Computed values

r2SCAN meta-GGA gives TlBi2CuS4 (P2/m, no. 10) a ρ_calc of 6.76 g/cm^3, a decomposition energy ΔEd (compound minus competing phases) of 24 meV atom⁻¹ and an E_coh of 3.20 eV per atom. r2SCAN+rVV10 gives a (010)-oriented surface of WOSe3 (C2/c, no. 15) a surface energy per unit area of 0.13 J/m². the learned potential PET-MAD, at its own relaxed structure and not DFT's gives ZrCu2As2 (Cmcm, no. 63) a mean atomic volume of the MLFF-optimized structure of 15.75 Å³ per atom, a formation energy ΔEf with structures relaxed and evaluated by a machine-learned interatomic potential of -0.555 eV per atom and a machine-learned force field energy above the hull of competing phases at MLFF-optimised geometries of 34 meV atom⁻¹. DD-r2SCANH with spin-orbit coupling gives β-lead(II) oxide a calculated VBM–CBM gap of 3.22 eV. Experiment gives it a band gap of 2.8 eV (massicot (β), approximate value). r2SCAN meta-GGA predicts that Na2LiBaH5 (I4/mcm, no. 140) has a calculated VBM–CBM gap of 2.81 eV. HSE06+D3 gives HfCl2 (hafnium dichloride) (R-3m, no. 166) a volume of 20.6 Å³ per atom. VASP (HSE06 single points, Freysoldt) gives threefold vacancy beside Ti in polar HfO2 at Δμ(O) = −2 eV an optical detrapping energy of the first captured electron of 3.84 eV and a binding energy E_bind of 0.463 eV. Quantum ESPRESSO (PBE, equivalent core) predicts that a surface with H2N–Si(NH)–O–Si–F dimers at a strain of +0.5% has a left-atom Si 2p BE shift of 1.76 eV and a right-atom Si 2p BE shift of 2.13 eV.